PBEsol + defect scattering theory gives Co on Mo's site in Mo3Si (Pm-3n) (remark: not checked against measurements; it's magnetic in only some functionals) a specific residual resistivity (dilute limit) of 19.3 μΩ cm per at.%.